First-principles data

Q: What does PBEsol ΔSCF on r2SCAN+rVV10 geometries give for a C atom (in C5H5Ru; bonded to H, 2 C and Ru; one of 5 alike) of the adsorbed product of the step O-H* + RuCp2 → O-Ru(C5H5)* + CpH on α-cristobalite SiO2(101) with 4.9 single silanols per nm² (coverage 0.61 per nm²) (remark: its lab check passed, but had no case like this; the product may have lower forms)?
A: The C 1s binding energy (referenced to the vacuum level of the adsorbate-free surface, calibrated to one measured line) is 290.70 eV.

Task: estimate the r2SCAN meta-GGA result for an O atom (bonded to 2 In and 1 Ga at 1.82 to 2.20 Å) in amorphous InGaZnO4 with a low mass density of 5.53 g cm⁻³ (quenched sample no. 1, free of defects) (remark: such values missed their lab check; a learned potential made the glass).
Answer: ¹⁷O NMR quadrupolar coupling parameter C_Q 4.66 MHz and asymmetry parameter of the nuclear quadrupole interaction 0.58